Simulation summary

Q: What does PBEsol give for HfZrCN [P21/m, #11] ([100], [010] shear strain component = +3.38%)?
A: The electronic density of states near the Fermi level (within about 0.2 eV) is 0.257 states/eV per atom, the total energy per atom referenced to zero strain is 8.035 meV atom⁻¹ and the τ is 6.327 GPa.